Simulation summary

Formula; Case; Method; Remark; Result
(0001) surface of GaN with an F : top-Ga ratio of 3 : 4; etch step *GaF2 + HF(g) → *GaF2-F + H (on 1 N) (HF splitting its H-F bond), 1.05 nm² cell; rev-vdW-DF2//r2SCAN+rVV10; "not checked against measurements; the polar slab has an unscreened field"; "intrinsic activation energy (relative to the adsorbed reactant) 1.50 eV; saddle-point energy relative to the separated reactants 0.47 eV"
otherwise adsorbate-free InN(11-20) surface; "reaction NH3(g) + H* → NH2* + H2(g) (exchange with a surface group; the molecule's H atom bonds to the surface group's H atom, and the rest of the molecule stays on the surface) at a surface In atom, 1.40 nm² cell"; HSE06-D3(BJ)//r2SCAN+rVV10; "not checked against measurements; a higher saddle may lie on the way; a lower path may exist; the barrier may be largely the molecule's release from another site; the saddle covers only a later part of the step"; "activation barrier from the adsorbed state 1.78 eV; ΔETS with reactants at infinite separation as reference 0.11 eV; overall barrier height, largest energy difference between any state and a later, higher one, counting desorption 1.87 eV"
amorphous SiO2 with 4.1 OH per nm²; "reaction O-H* + O-POCl2* → (O)2POCl* + HCl (later ligand exchange; following O-H* + POCl3 → O-POCl2* + HCl; the grafted P is bonded to one O of the surface), 1.45 nm² cell"; RPBE//r2SCAN+rVV10; "r2SCAN+rVV10 missed its lab check on barriers; one patch of a glass that a learned potential made"; "activation energy Ea 2.04 eV; reverse barrier from the adsorbed products 1.94 eV"
Si(001)-(2×1) with no spectator adsorbates around the reaction site; "reaction SiH2Cl* → SiH2* + Cl* (decomposition of an adsorbed fragment; the group's Cl moves to a surface Si atom that is three or more bonds from its site, and its Si atom bonds to a surface Si atom that is two bonds from its site) at the two atoms of one dimer (Si-SiH2Cl and Ge-Cl), 2.36 nm² cell"; r2SCAN+rVV10; "this method missed its lab check on barriers; a state with two lone dangling bonds may have a lower, spin-polarized form; the reference surface relaxed to a lower form"; "activation energy Ea 0.56 eV; Ea,rev 1.15 eV"